DFT results

crystal, space group, system, functional, remark, result
amorphous Ga-Zn oxide (Ga:Zn = 1:5), -, "Zn atom (bonded to 3 O and 1 H; to 4 O without the defect; 1.81 Å from the defect) at an O vacancy holding two H (charge 0; as two H on metals; the missing O was bonded to 2 Ga and 1 Zn; nearest metals Ga at 1.8 Å, Zn at 2.0 Å, Ga at 2.8 Å, Zn at 3.2 Å and Zn at 3.3 Å)", r²SCAN, such values missed their lab check; a learned potential made the glass; includes a lasting rearrangement of the glass, nuclear quadrupole coupling constant C_Q of ⁶⁷Zn 21.8 MHz; asymmetry η_Q of the quadrupole coupling tensor 0.74
HCOOH adsorbed at Ru(0001) with 1.9 nm⁻² of pre-adsorbed chd, -, "1.59 nm² cell, chd: 1,3-cyclohexadiene", rev-vdW-DF2, -, Bader net charge Q_ads -0.13 e; ΔΦ_ads 0.10 eV; highest harmonic vibrational frequency of the adsorbate 2972 cm-1
Ga-Zn-O in the amorphous phase (Ga:Zn at. ratio 1:1), -, "Zn atom (with a share of the trapped electrons; neighbours O at 1.93 and 2.16 Å; nearest metal Zn at 2.41 Å; 1.53 Å from the defect) at an O vacancy with one H 2.2 Å away (charge -1; as H on metal; the missing O was bonded to 1 Ga and 3 Zn; the metals nearest to the vacant site are Zn at 1.5 Å, Zn at 1.9 Å, Zn at 2.1 Å, Ga at 2.3 Å and Ga at 3.4 Å)", r²SCAN, such values missed their lab check; a learned potential made the glass; the structure isn't a minimum in HSE06; metals trap two of the electrons, nuclear quadrupole coupling constant C_Q of ⁶⁷Zn -36.9 MHz; asymmetry η_Q of the quadrupole coupling tensor 0.72
3C-SiC, F4̄3m, "interstitial vanadium diffusion, path: the lowest for long-range travel, charge +2", GGA-PBEsol, a change of spin could lower the barrier; not checked against measurements, activation energy for migration 3.08 eV
"hydroxylated monoclinic HfO₂(1̄11), with 2.3 terminal OH and 2.3 bridging OH per nm²", -, "reaction O-H* + ZrBr4 → O-ZrBr3* + HBr (first ligand exchange), computational cell spanning 1.31 nm^2", RPBE//r2SCAN+rVV10, not checked against measurements; includes a rearrangement of the surface; other bonds change too, binding energy of the reactant to the surface (negative if bound) -0.38 eV
first transition state in the aqueous cleavage of the Ti-O bond of Ti(OSiH3)2(OH)-OSiH3 (a cluster model of a silicate of Ti) by HF2⁻, -, "3 further explicit waters, etchant at 1 mol/L, a path on which the metal first binds the new group; at this point: Ti-F forms and H transfer", ωB97M-V/SMD//B3LYP-D4, -, Ti-O Wiberg bond order (bond to the leaving group) 0.86; intrinsic atomic orbital (IAO) charge on the Ti center 1.46 e; leaving O atom charge (IAO) -0.89 e; forming-bond Ti–F Wiberg index 0.12
"adsorbed SiCHCH₂ → adsorbed CH₂CH + adsorbed Si on η2-CuAl(001) with Al/Cu termination, lattice axes labelled so that b < c < a", -, -, optB88-vdW//rev-vdW-DF2, not checked against measurements, energy of reaction with all species adsorbed separately -0.34 eV
"initially bare Ir(111), after adsorbing 3.9 O per nm²", -, "reaction 1/2 O2(g) → O(surface), 0.76 nm² cell", r2SCAN+rVV10, this method missed its lab check, mean reaction energy between zero coverage and this coverage -1.93 eV; mean reaction energy between 1.3 nm⁻² and this coverage -1.89 eV